{"formula": "TaNb3Se2", "sg": "P4mm", "case": "+3% biaxial strain in the (001) plane", "xc": "rVV10", "volume [Å^3/atom]": 20.5}
{"formula": "AgTaWMo", "sg": "Pmmm", "xc": "DFT (PBEsol)", "formation energy [eV atom⁻¹]": 0.34}
{"formula": "CdSc2Ag", "sg": "P4/mmm", "case": "on the lattice of CdY2Ag", "xc": "MS2", "average DOS within approximately ±0.2 eV of the Fermi level [states/eV per atom]": 0.846, "mean carrier speed at the Fermi energy [10⁵ m/s]": 3.662}
{"formula": "BaNiPF", "sg": "P4/nmm", "case": "+1.6% isotropic strain within the (001) plane", "xc": "r2SCAN+SOC", "volume [Å^3/atom]": 19.0}